monoclinic Mo1 Nb2 O6 (space group P2/c) | r²SCAN+U | incompressibility: 187 GPa